First-principles data

With GGA-PBEsol, we obtain for the band of the antisymmetric Si-H stretch of SiH3 bonded to Ge (one mode per cell) at the reacting site before the step SiH3* → SiH* + H2(g) (at two bonded surface atoms (Ge-SiH3 and Ge-H)) on Si(110) slab with H atoms on the remaining surface sites (in-plane cell area of 1.3 nm²) a harmonic frequency of 2141 cm-1.
Calculations on O-site S adjacent to interstitial O in low quartz (SiO$_2$) (charge +1, C1 symmetry, local vibrational mode: the only one, mainly a stretch of S-O, in a phonon gap) with RPBE at r2SCAN's lattice (remark: its lab check passed, but had no case like this) yield a harmonic vibrational frequency of 937 cm-1.